First-principles data

formula	system	method	remark	result
amorphous InGaZnO_x (In/Ga/Zn molar ratio 5/1/6)	nearest metal to an H on metal at interstitial H (charge -1)	LAK on r²SCAN geometries	such values missed their lab check, which had only other elements; a learned potential made the glass; some sites include a lasting rearrangement of the glass; most sites probably have a lower form	average absolute ¹¹⁵In quadrupole coupling constant C_Q over 6 sites occupied by In 198 MHz; magnitude of the ¹¹⁵In NQCC C_Q, lowest of 6 In-occupied sites 165 MHz; largest absolute ¹¹⁵In quadrupole coupling constant C_Q among 6 sites where the atom is In 252 MHz; 1σ dispersion in the magnitude of C_Q (e²qQ/h) for ¹¹⁵In over 6 indium sites 37 MHz
amorphous In-Ga-Zn oxide (In:Ga:Zn = 3:2:1)	metal with a share of the trapped electrons at an O vacancy holding one H (charge -1; with two electrons trapped on metals)	HSE06 on r²SCAN geometries	such values missed their lab check, which had only other elements; a learned potential made the glass; most sites may ionize in a larger cell; some sites include a lasting rearrangement of the glass; most sites are probably less stable than at charge +1	average absolute ¹¹⁵In quadrupole coupling constant C_Q over 9 sites occupied by In 284 MHz; magnitude of the ¹¹⁵In NQCC C_Q, lowest of 9 In-occupied sites 132 MHz; largest absolute ¹¹⁵In quadrupole coupling constant C_Q among 9 sites where the atom is In 449 MHz; 1σ dispersion in the magnitude of C_Q (e²qQ/h) for ¹¹⁵In over 9 indium sites 106 MHz
amorphous InGaZnO_x (In/Ga/Zn molar ratio 4/1/1)	nearest metal to an H on metal at interstitial H (charge -1)	HSE06 on r²SCAN geometries	such values missed their lab check, which had only other elements; a learned potential made the glass; some sites aren't minima in HSE06; some sites include a lasting rearrangement of the glass; most sites probably have a lower form	average absolute ¹¹⁵In quadrupole coupling constant C_Q over 11 sites occupied by In 271 MHz; magnitude of the ¹¹⁵In NQCC C_Q, lowest of 11 In-occupied sites 176 MHz; largest absolute ¹¹⁵In quadrupole coupling constant C_Q among 11 sites where the atom is In 397 MHz; 1σ dispersion in the magnitude of C_Q (e²qQ/h) for ¹¹⁵In over 11 indium sites 66 MHz; size of the quadrupole coupling C_Q of ¹¹⁵In (mean over the 5 sites where it's bonded to 4 O and 1 H) 248 MHz; size of the quadrupole coupling C_Q of ¹¹⁵In (mean over the 6 sites where it's bonded to 5 O and 1 H) 291 MHz
amorphous In-Ga-Zn oxide (In:Ga:Zn = 2:1:3)	metal atom (of those within 4 Å) whose 1s level changes most at an O vacancy (charge +2)	LAK on r²SCAN geometries	such values missed their lab check, which had only other elements; a learned potential made the glass	average absolute ¹¹⁵In quadrupole coupling constant C_Q over 4 sites occupied by In 384 MHz; magnitude of the ¹¹⁵In NQCC C_Q, lowest of 4 In-occupied sites 336 MHz; largest absolute ¹¹⁵In quadrupole coupling constant C_Q among 4 sites where the atom is In 432 MHz; 1σ dispersion in the magnitude of C_Q (e²qQ/h) for ¹¹⁵In over 4 indium sites 39 MHz
amorphous InGaZnO_x (In/Ga/Zn molar ratio 2/1/1)	metal with a share of the trapped electrons at an O vacancy (charge 0)	HSE06 on r²SCAN geometries	such values missed their lab check, which had only other elements; a learned potential made the glass; some sites may ionize in a larger cell; some sites include a lasting rearrangement of the glass	mean magnitude of the ¹¹⁵In quadrupolar coupling constant C_Q over the 8 sites coordinated by 5 O 229 MHz
In-Zn-O in the amorphous phase (In:Zn at. ratio 1:1)	metal with a share of the trapped electrons at an O vacancy (charge 0)	LAK on r²SCAN geometries	such values missed their lab check, which had only other elements; a learned potential made the glass; some sites may ionize in a larger cell; some sites aren't minima in HSE06; some sites include a lasting rearrangement of the glass	mean magnitude of the ¹¹⁵In quadrupolar coupling constant C_Q over the 4 sites coordinated by 5 O 186 MHz
amorphous In-Ga-Zn oxide (In:Ga:Zn = 3:1:2)	metal with a share of the trapped electrons at an O vacancy (charge 0)	DFT-r2SCAN	such values missed their lab check, which had only other elements; a learned potential made the glass; some sites may ionize in a larger cell; some sites include a lasting rearrangement of the glass	average absolute ¹¹⁵In quadrupole coupling constant C_Q over 21 sites occupied by In 238 MHz; magnitude of the ¹¹⁵In NQCC C_Q, lowest of 21 In-occupied sites 96 MHz; largest absolute ¹¹⁵In quadrupole coupling constant C_Q among 21 sites where the atom is In 562 MHz; 1σ dispersion in the magnitude of C_Q (e²qQ/h) for ¹¹⁵In over 21 indium sites 118 MHz; mean magnitude of the ¹¹⁵In quadrupolar coupling constant C_Q over the 5 sites coordinated by 3 O 332 MHz; mean magnitude of the ¹¹⁵In quadrupolar coupling constant C_Q over the 9 sites coordinated by 4 O 254 MHz
reduced-density amorphous InGaZnO4 (ρ = 5.24 g cm⁻³)	metal atom (of those within 4 Å) whose 1s level changes most at an O vacancy (charge +2)	HSE06 on r²SCAN geometries	such values missed their lab check, which had only other elements; a learned potential made the glass; some sites aren't minima in HSE06; some sites include a lasting rearrangement of the glass	average absolute ¹¹⁵In quadrupole coupling constant C_Q over 5 sites occupied by In 414 MHz; magnitude of the ¹¹⁵In NQCC C_Q, lowest of 5 In-occupied sites 302 MHz; largest absolute ¹¹⁵In quadrupole coupling constant C_Q among 5 sites where the atom is In 703 MHz; 1σ dispersion in the magnitude of C_Q (e²qQ/h) for ¹¹⁵In over 5 indium sites 166 MHz
In-Zn-O in the amorphous phase (In:Zn at. ratio 1:3)	metal with a share of the trapped electrons at an O vacancy (charge 0)	HSE06 on r²SCAN geometries	such values missed their lab check, which had only other elements; a learned potential made the glass; most sites may ionize in a larger cell; some sites include a lasting rearrangement of the glass	average absolute ¹¹⁵In quadrupole coupling constant C_Q over 14 sites occupied by In 212 MHz; magnitude of the ¹¹⁵In NQCC C_Q, lowest of 14 In-occupied sites 117 MHz; largest absolute ¹¹⁵In quadrupole coupling constant C_Q among 14 sites where the atom is In 311 MHz; 1σ dispersion in the magnitude of C_Q (e²qQ/h) for ¹¹⁵In over 14 indium sites 58 MHz; mean magnitude of the ¹¹⁵In quadrupolar coupling constant C_Q over the 10 sites coordinated by 4 O 207 MHz; mean magnitude of the ¹¹⁵In quadrupolar coupling constant C_Q over the 3 sites coordinated by 5 O 201 MHz
In-Zn-O in the amorphous phase (In:Zn at. ratio 1:5)	metal with a share of the trapped electrons at interstitial H (charge -1; with two electrons trapped on metals)	HSE06 on r²SCAN geometries	such values missed their lab check, which had only other elements; a learned potential made the glass; most sites may ionize in a larger cell; some sites include a lasting rearrangement of the glass; most sites are probably less stable than at charge +1	average absolute ¹¹⁵In quadrupole coupling constant C_Q over 5 sites occupied by In 253 MHz; magnitude of the ¹¹⁵In NQCC C_Q, lowest of 5 In-occupied sites 128 MHz; largest absolute ¹¹⁵In quadrupole coupling constant C_Q among 5 sites where the atom is In 348 MHz; 1σ dispersion in the magnitude of C_Q (e²qQ/h) for ¹¹⁵In over 5 indium sites 104 MHz
In-Ga-O in the amorphous phase (In:Ga at. ratio 1:1)	metal with a share of the trapped electrons at interstitial H (charge -1; with two electrons trapped on metals)	HSE06 on r²SCAN geometries	such values missed their lab check, which had only other elements; a learned potential made the glass; some sites may ionize in a larger cell; some sites aren't minima in HSE06; most sites include a lasting rearrangement of the glass; most sites are probably less stable than at charge +1	average absolute ¹¹⁵In quadrupole coupling constant C_Q over 23 sites occupied by In 319 MHz; magnitude of the ¹¹⁵In NQCC C_Q, lowest of 23 In-occupied sites 167 MHz; largest absolute ¹¹⁵In quadrupole coupling constant C_Q among 23 sites where the atom is In 466 MHz; 1σ dispersion in the magnitude of C_Q (e²qQ/h) for ¹¹⁵In over 23 indium sites 78 MHz; mean magnitude of the ¹¹⁵In quadrupolar coupling constant C_Q over the 5 sites coordinated by 3 O 408 MHz; mean magnitude of the ¹¹⁵In quadrupolar coupling constant C_Q over the 9 sites coordinated by 4 O 309 MHz
amorphous In-Ga-Zn oxide (In:Ga:Zn = 2:2:1)	metal atom (of those within 4 Å) whose 1s level changes most at interstitial H (charge +1)	DFT-r2SCAN	such values missed their lab check, which had only other elements; a learned potential made the glass; some sites include a lasting rearrangement of the glass	average absolute ¹¹⁵In quadrupole coupling constant C_Q over 11 sites occupied by In 242 MHz; magnitude of the ¹¹⁵In NQCC C_Q, lowest of 11 In-occupied sites 112 MHz; largest absolute ¹¹⁵In quadrupole coupling constant C_Q among 11 sites where the atom is In 373 MHz; 1σ dispersion in the magnitude of C_Q (e²qQ/h) for ¹¹⁵In over 11 indium sites 94 MHz; mean magnitude of the ¹¹⁵In quadrupolar coupling constant C_Q over the 7 sites coordinated by 5 O 248 MHz; mean magnitude of the ¹¹⁵In quadrupolar coupling constant C_Q over the 4 sites coordinated by 6 O 231 MHz
amorphous InGaZnO_x (In/Ga/Zn molar ratio 1/4/1)	metal with a share of the trapped electrons at an O vacancy holding one H (charge -1; with two electrons trapped on metals)	DFT-r2SCAN	such values missed their lab check, which had only other elements; a learned potential made the glass; some sites include a lasting rearrangement of the glass; most sites are probably less stable than at charge +1	average absolute ¹¹⁵In quadrupole coupling constant C_Q over 4 sites occupied by In 304 MHz; magnitude of the ¹¹⁵In NQCC C_Q, lowest of 4 In-occupied sites 151 MHz; largest absolute ¹¹⁵In quadrupole coupling constant C_Q among 4 sites where the atom is In 511 MHz; 1σ dispersion in the magnitude of C_Q (e²qQ/h) for ¹¹⁵In over 4 indium sites 150 MHz
amorphous InGaZnO_x (In/Ga/Zn molar ratio 10/1/1)	metal with a share of the trapped electrons at an O vacancy (charge 0)	LAK on r²SCAN geometries	such values missed their lab check, which had only other elements; a learned potential made the glass; most sites may ionize in a larger cell; some sites include a lasting rearrangement of the glass	average absolute ¹¹⁵In quadrupole coupling constant C_Q over 27 sites occupied by In 184 MHz; magnitude of the ¹¹⁵In NQCC C_Q, lowest of 27 In-occupied sites 69 MHz; largest absolute ¹¹⁵In quadrupole coupling constant C_Q among 27 sites where the atom is In 362 MHz; 1σ dispersion in the magnitude of C_Q (e²qQ/h) for ¹¹⁵In over 27 indium sites 68 MHz; mean magnitude of the ¹¹⁵In quadrupolar coupling constant C_Q over the 3 sites coordinated by 3 O 257 MHz; mean magnitude of the ¹¹⁵In quadrupolar coupling constant C_Q over the 15 sites coordinated by 4 O 183 MHz
In-Ga-O in the amorphous phase (In:Ga at. ratio 2:1)	metal with a share of the trapped electrons at interstitial H (charge -1; with two electrons trapped on metals)	LAK on r²SCAN geometries	such values missed their lab check, which had only other elements; a learned potential made the glass; some sites may ionize in a larger cell; some sites aren't minima in HSE06; some sites include a lasting rearrangement of the glass; most sites are probably less stable than at charge +1	average absolute ¹¹⁵In quadrupole coupling constant C_Q over 11 sites occupied by In 281 MHz; magnitude of the ¹¹⁵In NQCC C_Q, lowest of 11 In-occupied sites 105 MHz; largest absolute ¹¹⁵In quadrupole coupling constant C_Q among 11 sites where the atom is In 472 MHz; 1σ dispersion in the magnitude of C_Q (e²qQ/h) for ¹¹⁵In over 11 indium sites 121 MHz
amorphous InGaZnO_x (In/Ga/Zn molar ratio 4/2/3)	metal with a share of the trapped electrons at an O vacancy holding one H (charge -1; with two electrons trapped on metals)	HSE06 on r²SCAN geometries	such values missed their lab check, which had only other elements; a learned potential made the glass; most sites may ionize in a larger cell; some sites include a lasting rearrangement of the glass; most sites are probably less stable than at charge +1	mean magnitude of the ¹¹⁵In quadrupolar coupling constant C_Q over the 7 sites coordinated by 4 O 250 MHz